Calculated properties

We ran LDA on r2SCAN+rVV10 geometries on an unsupported (100) thin film of brookite-phase TiO2 with 2 cation layers (indices defined for lattice constants 9.2, 5.4, 5.1 Å, nothing adsorbed) (remark: not checked against measurements; these methods wrongly put other TiO2 phases below rutile) and found that its energy of the crystal that it was cut from relative to the bulk rutile (P42/mnm) phase is -31.7 meV per cation.